Computed values

Within r2SCAN+U, Cu₈Ir₈O₄₈SbSr₁₅ (P1, triclinic) is found to have a computed band-gap energy of 0.4 eV.
Zr4GaN2 (Cmcm) was studied in DFT-r2SCAN, where its mean atomic volume equals 16 A^3/atom.
Within DFT-r2SCAN, CuN₂Ti₄ (Cmcm, orthorhombic) is found to have a modulus of elasticity in shear of 122 GPa and a Young's modulus of 305 GPa.
Within DFT-r2SCAN, the P interstitial in In₂O₉Sc₄ (P-3c1, trigonal) is found to have a binding energy of a single interstitial P atom of -5.45 eV, a relaxation volume of one P interstitial of 24.5 Å³ and a M_tot(host cell + one P atom) − M_tot(host cell) of 1 Bohr magnetons.
ordered In₀.₅Ga₁.₅O₃ (P-1, triclinic) was studied in DFT-r2SCAN, where its total magnetic moment per atom equals 0.0 μB per atom.
Ba3CoO5 (Pnma) was studied in DFT-r2SCAN, where its bulk elastic modulus equals 70 GPa.
Within DFT-PBEsol, Ca7Pt24GeO48 (Cmmm) is found to have a total magnetic moment per atom of 0.0 μB per atom.
Within r2SCAN+rVV10, CN₂Y₆ (C2/m, monoclinic) is found to have a maximum magnetic moment on an individual atom of 0.13 Bohr magnetons, a μ_0M_s of 0.00 T and a Fermi-level spin polarization magnitude of 0.00 %.
Within DFT-r2SCAN, Mn12Ge4N3 (P4/m) (remark: the magnetic order is undecided) is found to have a total magnetic moment per atom of 0.0 μB per atom.
Within DFT-HSE06, ordered Ba₀.₅Ca₀.₅O₂ (C2/m, monoclinic) is found to have a computed band-gap energy of 4.4 eV.
Within DFT-r2SCAN, Ta₂Ti (P4₂/mnm, tetragonal) is found to have a mean atomic volume of 18 A^3/atom.
A (0 1 0) slab of alpha′-Ga₂S₃ (Cc, monoclinic) was studied in r2SCAN+rVV10, where its E_surf equals 0.6 J m⁻².
double perovskite Ba₂MnO₆W (Fm-3m, cubic) was studied in r2SCAN+U, where its mean atomic volume equals 14 A^3/atom.
Within DFT-HSE06, In₅Se₇Tl (P2₁/m, monoclinic) is found to have a computed smallest direct gap of 0.77 eV and a computed band gap in the presence of spin-orbit coupling of 0.75 eV.
GaNaTe₄Zn₂ (I-42m, tetragonal) was studied in r2SCAN+rVV10, where its mass per unit volume equals 4.96 g/cm^3, its E_hull (compound itself excluded from the hull) equals 59 meV atom⁻¹ and its atomisation energy per atom equals 2.75 eV/atom.
Within G0W0@r2SCAN, orthorhombic CaTiO3 (Pnma) is found to have an offset of the lowest direct bandgap above the fundamental bandgap in one-shot GW before excitonic corrections of 0.00 eV.